Computed values

ωB97X-D3(BJ) gives the gas-phase formation of PtHCl(CO)₂ and SiCl(CH₃)₃ from PtCl₂(CO)₂ and SiH(CH₃)₃ via ligand exchange a Pt–H internuclear separation for the new bond in the first-listed product of 1.58 angstrom, a Mayer's bond order for the new platinum-hydrogen bond in the first-listed product of 0.85, a q_Pt (Hirshfeld, product 1) of 0.22 e, a length of the newly formed Si–Cl bond in the second product of 2.08 angstrom, a MBO(Si–Cl) for the new bond in the second product of 1.09 and a Hirshfeld charge at the Si center of the second product of 0.39 e.